Task: estimate the r²SCAN+rVV10 with PBEsol's Born charges and ε∞ result for a rutile TiO2 supercell (8 formula units) with 2 Al substituting for Ti and 2 Cl for O (lowest arrangement found, stress-free, space group Cm, the ideal rutile cell's axes a ≤ b, single domain at 0 K and fixed strain) (remark: this method missed its lab check; the cell is polar, so this may be a frozen ferroelectric's response; undoped rutile TiO2 comes out much too soft).
Answer: c-axis relative permittivity between −1 and +1 MV/cm 42.7, ΔP_c at 1 MV/cm (E ∥ c, stiffer sense) 3.68 μC/cm2, stored energy density at 1 MV/cm along c (stiffer field polarity) 1.83 J/cm³, induced polarization P_ind at E = 1 MV/cm (along c, softer polarity) 3.71 μC/cm2 and volumetric energy density stored on charging to 1 MV/cm along c with the softer bias polarity 1.84 J/cm³

Q: What does DFT (LDA) give for wurtzite Al0.75Sc0.25N with O on 6.25% of the anion sites and compensating vacancies on 2.08% of the cation sites ((0001) film at -3% biaxial strain, one quasi-random Al35Sc12N45O3 cell) (remark: not checked against measurements)?
A: The c-axis longitudinal acoustic velocity with piezoelectric stiffening is 9.77 km/s.

Q: What does r²SCAN+rVV10//rev-vdW-DF2 give for *CH2CH → *CH2C + *H on t-WSi2(112) (tetragonal phase, Si-terminated) (remark: not checked against measurements; the surface itself rearranges)?
A: The ΔE_rxn (species adsorbed separately) is -0.21 eV.

Task: estimate the rev-vdW-DF2 on r²SCAN+rVV10 geometries result for one Ni atom on a free-standing octahedral (1T) PtS2 monolayer missing one S atom from its upper face (remark: not checked against measurements; assumes that the spin changes freely).
Answer: E_a for penetration of the sheet from above, from the landing site 2.38 eV and permeation barrier through the sheet from the lower side, relative to the adsorption site where the atom lands 1.28 eV

Task: estimate the r²SCAN+rVV10 result for Sb adatom on a free-standing 1T-PtS2 monolayer with a nearest-neighbour S divacancy across the layer, one vacancy in the top and one in the bottom face (at the transition state for passing through).
Answer: out-of-plane distance from the center plane of the sheet 0.25 angstrom, atoms-in-molecules (AIM) charge on Sb 1.07 e, m_Hirshfeld(Sb) 0.01 μ_B, total magnetization 1 μ_B, closest Sb–Pt distance 2.44 angstrom and closest Sb–S distance 2.47 angstrom

Task: estimate the DFT-r2SCAN result for Mg-doped InP (F-43m, 7.3×10²⁰ cm⁻³, 3.7% of In sites substituted) (periodic array of neutral dopants, at the undoped r2SCAN+rVV10 lattice, no spin-orbit coupling) (remark: the same calculation in HSE06 missed its lab check).
Answer: calculated hole-induced band gap change in the pristine host (jellium model, equal carrier density) 0.014 eV, optical gap widening in a charged cell of the undoped host with as many holes and a uniform negative background 0.373 eV, optical effective mass of the undoped host with the same number of holes in a jellium background 0.520 mₑ and unscreened plasmon energy of the undoped host at matched hole density in a homogeneous neutralizing background 1.39 eV

Q: What does DFT-r2SCAN give for interstitial F diffusion in tantalum nitride (space group P-62m) (on the way F takes a site of N and pushes that atom out, at the highest saddle for diffusion in three dimensions, F next to 4 Ta and 4 N, host N displaced off the lattice sites) (remark: rough, from a coarse k-mesh)?
A: The V_rel is 11.5 Å³.

Task: estimate the transition-state theory with Eckart tunneling on PBE0-D3(BJ)//ωB97X-D3(BJ) result for the gas-phase reaction HfI4 + Si(NH2)3 → HfI3 + SiI(NH2)3 (second reactant: a molecular model of a K centre, which is a threefold Si with an unpaired electron; surface modeled: silicon nitride) (remark: not checked against measurements; in ωB97M-V at 300 °C it's limited by collisions, so only an upper bound; the pair has a much lower bound form, so the molecule may stay on the site instead; another of the model's groups binds in the highest saddle, which may lie too low; overstated, as the saddle lies below the reactants; the pair may be trapped as a complex; strong spin-orbit coupling is left out).
Answer: log10(k_∞/cm³ molecule⁻¹ s⁻¹) at 100 °C -10.6, log10(k_∞/cm³ molecule⁻¹ s⁻¹) at 200 °C -10.2, log10(k_∞/cm³ molecule⁻¹ s⁻¹) at 300 °C -9.9 and log10(k_∞/cm³ molecule⁻¹ s⁻¹) at 400 °C -9.8

Task: estimate the r²SCAN+rVV10 result for the etch step *Ga + *AsH + HF(g) + HF(g) → *Ga-F + *AsH-H + HF(g) (HF splitting its H-F bond over Ga and AsH, with a second HF as the proton's relay) on GaAs(110), with one OH on each top Ga and one H on each top As (1.35 nm² cell) (remark: not checked against measurements; an adsorbed atom ends beneath the surface; the surface is metastable, as it has a lower form).
Answer: ΔE (separated reactants → separated products, best site) -0.23 eV

Q: What does PBEsol ΔSCF on r²SCAN+rVV10 geometries give for a C atom (bonded to 3 H and Al, and to Mo of the surface) of intact adsorbed AlMe3 on Mo(110) slab with a p(2×1) array of O adatoms in threefold-coordinated hollows (½ monolayer) (coverage 0.89 per nm²) (remark: not checked against measurements; at best metastable, as a reacted form is lower)?
A: The C 1s core-level shift (CLS) referenced to C coordinated by 3 H and Al in the free AlMe3 molecule, aligned to the vacuum level by adding the adsorbate-free surface's work function is -0.95 eV.

Task: estimate the r²SCAN+rVV10 result for the reaction [CH3O3S]* + Mo(CO)6 → [CH3O3S]Mo(CO)5* + CO at a full inhibitor layer of methanesulfonic acid (bound by MeSO3H → CH3SO3* + ½ H2; 6.1 per nm²), less one molecule per cell, on bare W(110) (1.48 nm² cell).
Answer: transition-state Mo–O distance (reacting atoms) 2.93 angstrom and transition-state Mo–C distance (reacting atoms) 3.02 angstrom

Task: estimate the DFT-r2SCAN result for cation-codoped polar orthorhombic HfO2 containing Y (12.5% of cation sites) and Nb (12.5% of cation sites) (stress-free, one quasi-random Hf24Y4Nb4O64 cell, uniform polarization reversal through the tetragonal structure) (remark: the same calculation in r2SCAN+rVV10 missed its lab check; real films switch at far lower fields).
Answer: intrinsic coercive field for forward switching, from the steepest slope of the energy path 9.7 MV/cm and intrinsic switching field from the maximum slope of the energy path, backward 12.2 MV/cm

Task: estimate the CCSD(T)//ωB97X-D3(BJ) result for gaseous Ga(NMe3) (name: (trimethylamine)gallium) (remark: not checked against measurements).
Answer: vertical ionization energy 4.77 eV and adiabatic ionisation potential (AIP) 4.70 eV

Task: estimate the r²SCAN on r²SCAN+rVV10 geometries result for reacted SiH3(NMe2) (split into C2H7NSi (on Ru) and 2 × H (on Ru)) on Ru(0001) slab with an ordered (2×2) overlayer of O adatoms in threefold hcp positions (¼ monolayer) (coverage 0.99 per nm²) (remark: other products may be lower).
Answer: work function after adsorption 4.19 eV

Q: What does RPBE give for 2-atom Ni cluster on the Ta(110) surface (lowest form found, unreacted with the surface) (remark: the same calculation in r2SCAN+rVV10 missed its lab check)?
A: The E_b = [n E_adatom/slab − E_cluster/slab − (n − 1) E_slab]/n is 0.01 eV, the energy required to detach a single atom from the cluster onto the bare surface as an isolated adatom is 0.02 eV, the ΔE per atom relative to bulk metal is -0.42 eV and the binding energy per atom relative to free atoms (positive = bound) is 4.55 eV.

Task: estimate the DFT-r2SCAN result for the 10 O atoms (those within 4 Å of the defect) at an O vacancy holding one H (charge +1; as H on metal; the missing O was bonded to 3 In; nearest metals In at 2.2 Å, In at 2.2 Å, In at 3.0 Å, Zn at 3.2 Å and In at 3.7 Å) in amorphous InGaZnO4 of low density (4.75 g/cm³) (remark: not checked against measurements; a learned potential made the glass; without the cell's charged background, about 0.2 eV higher per unit of positive charge).
Answer: mean initial-state chemical shift in O 1s binding energy with respect to the same sites in the defect-free host 0.15 eV

Task: estimate the DD-r²SCAN result for a defect pair of O replacing N and a N vacancy defect in aluminum nitride (in the lowest form on its migration path) (remark: the pair may not be bound; a rival form or path lies close; not checked against measurements).
Answer: lowest principal elastic dipole moment at charge +2 and E_F = E_v (positive sign: defect expands the lattice) -8.0 eV, elastic dipole tensor, middle principal component, q = +2, E_F at VBM, positive if the defect expands the lattice -7.7 eV and largest principal value of the elastic dipole tensor in charge state +2 with the Fermi level at the VBM (positive for lattice expansion) 9.4 eV

Task: estimate the DFT-r2SCAN result for polar orthorhombic (Pca21) ZrO2 with Sc on 6.25% of the cation sites, compensating vacancies on 1.56% of the O sites and uncompensated vacancies on 3.12% of the O sites (stress-free, one quasi-random Zr30Sc2O61 cell, single domain, axis 1 the long one and 3 along the polarization as counted from fluorite) (remark: not checked against measurements).
Answer: elastic stiffness C44 77 GPa, elastic stiffness C55 73 GPa and elastic stiffness C66 104 GPa

Q: What does DFT-r2SCAN give for a Zn atom (bonded to 4 O; 3.59 Å from the defect) at interstitial H (charge -1; as H on metal; nearest metals Zn at 1.7 Å, Zn at 1.8 Å, Zn at 2.7 Å, Zn at 3.1 Å and Zn at 3.2 Å) in amorphous In-Ga-Zn-O (In:Ga:Zn = 5:1:6) (remark: such values missed their lab check; a learned potential made the glass; usually not the lowest form at this charge)?
A: The ⁶⁷Zn NMR quadrupolar coupling parameter C_Q is 18.6 MHz and the η_Q is 0.30.

Q: What does r²SCAN+rVV10 give for wurtzite GaN containing 25 at.% scandium relative to total cations ((0001) film at +2% biaxial strain, one quasi-random Ga36Sc12N48 cell, single domain)?
A: The e33 (clamped-ion) is -0.77 C m⁻², the ionic contribution to the piezoelectric coefficient e33 is 2.86 C m⁻² and the clamped-ion elastic stiffness constant c33 is 359 GPa.

Task: estimate the r²SCAN on r²SCAN+rVV10 geometries result for intact adsorbed HCOOH on amorphous Al2O3 with 7.2 F per nm² (coverage 0.90 per nm²) (remark: one small patch, and a learned potential made the glass; the surface is metastable, as it has a lower form).
Answer: adsorbate-induced vacuum level shift relative to the adsorbate-free surface -0.97 eV

Q: What does RPBE//r²SCAN+rVV10 give for the reaction HF(g) → HF(surface, split or whole) on rearranged form of fluorinated wurtzite ZnO(10-10), with F, after adsorbing 0.7 HF per nm² (1.34 nm² cell) (remark: not checked against measurements; a rebuilt layer, which a real surface needn't reach)?
A: The average reaction energy from zero to this coverage is -0.53 eV.

Q: What does r²SCAN+rVV10 give for a surface Ni atom (bonded to 4 Si, and to C and Zn of the adsorbate; 0.2 Å above the adsorbate-free surface's top heavy atom) beside reacted ZnEt2 (split into C2H5Zn (on Ni and Si) and C2H5 (on Si)) on clean (010)-oriented NiSi surface (Pnma convention, b shorter than a and c) (coverage 0.44 per nm²) (remark: the thin slab distorts; the surface is metastable, as it has a lower form; other products may be lower)?
A: The shortest Ni–Si bond length is 2.26 angstrom, the maximum Ni–Si bond length is 2.38 angstrom, the length of the Ni-C bond to the adsorbed species is 2.32 angstrom and the length of the Ni-Zn bond to the adsorbed species is 2.46 angstrom.

Task: estimate the DFT-HSE06 result for Zn on Si's site next to interstitial Cu in diamond cubic Si (space group Fd-3m) (charge +1, spin 1, about C3v symmetry, nucleus: Zn with 4 Si at 2.27 to 2.56 Å and 1 Cu at 2.34 Å, part of the defect, 2.55 Å from the atom with the most spin) (remark: the ground state is unsure; probably depends on the cell's size; rough, as it's sensitive to the k-mesh; the isotropic part lacks core polarization).
Answer: principal component of A(⁶⁷Zn) with the smallest absolute value -4.68 MHz, middle ⁶⁷Zn A-tensor principal value (ordered by magnitude) -4.68 MHz and largest-magnitude principal value of the ⁶⁷Zn hyperfine tensor -15.6 MHz

Q: What does r²SCAN-D4//ωB97X-D3(BJ) give for the gas-phase ion-pair formation e⁻ + Ti(OEt)3 → Ti(OEt)2⁺ + OEt⁻ + e⁻ (remark: not checked against measurements)?
A: The 0 K thermochemical threshold energy is 9.21 eV.

Task: estimate the ωB97M(2)//PBE0-D3(BJ) result for the gas-phase reaction Zn(OtBu)2 + NH3 → Zn(NH2)(OtBu) + tBuOH (remark: not checked against measurements).
Answer: enthalpy of reaction at 298 K 21.2 kJ mol⁻¹

Task: estimate the r²SCAN+rVV10 result for monoclinic (P21/c) Hf0.5Zr0.5O2 with Y on 12.5% of the cation sites and W on 6.25% of the cation sites (stress-free, one quasi-random Hf13Zr13Y4W2O64 cell) (remark: not checked against measurements).
Answer: Hill-averaged bulk modulus 158 GPa and polycrystalline shear modulus in the Hill approximation 90 GPa

Q: What does B2GP-PLYP-D3(BJ)//ωB97X-D3(BJ) give for the gas-phase ion-pair dissociation e⁻ + TeH(SiH3) → Te(SiH3)⁺ + H⁻ + e⁻ (remark: not checked against measurements)?
A: The 0 K thermochemical threshold energy is 10.58 eV.

Q: What does r²SCAN + spin-orbit coupling give for In2Bi (space group P63/mmc) (r2SCAN structure) (remark: without dispersion, so weakly bound layers or chains may lie too far apart)?
A: The product of bulk resistivity and electron mean free path for current along a, with constant mean free path is 16.4 ×10⁻¹⁶ Ω m², the resistivity–mean free path product for transport along c, constant-λ approximation is 14.1 ×10⁻¹⁶ Ω m² and the resistivity-mean free path product ρλ in the constant-λ approximation (from the orientationally averaged conductivity) is 15.6 ×10⁻¹⁶ Ω m².

Q: What does DFT-r2SCAN give for interstitial H in amorphous In-Sn-Zn oxide (In:Sn:Zn = 3:1:2) (145-atom sample no. 1, Fermi level at the conduction band minimum, against ½H2) (remark: a learned potential made the glass; the activation energy is too high, to judge by measurements)?
A: The ΔE_f(min) + ΔE_m(long-range) for charge state +1 is -0.29 eV.

Q: What does RPBE//r²SCAN+rVV10 give for the reaction Ge2H6(g) → GeH3* + GeH3* (dissociative adsorption; the two halves go to facing atoms of two dimer rows) at whichever two nearby dimer atoms give the lowest path (bare Si and bare Si) on otherwise bare Ge(001)-2×1 surface with a full top layer of Si atoms (2.56 nm² cell) (remark: not checked against measurements)?
A: The pre-reaction adsorption energy, negative when bound is 0.12 eV and the energy of reaction from isolated reactants to product, at the best site identified is -1.72 eV.

Task: estimate the rev-vdW-DF2 result for the reaction CH3CHNCH3* → CH3CNCH3* + H* on Al/Ni-terminated NiAl(110) (remark: this method missed its lab check).
Answer: intrinsic activation energy of the surface step, from the adsorbed reactant 0.47 eV and apparent activation barrier, referenced to the gas-phase reactant -0.50 eV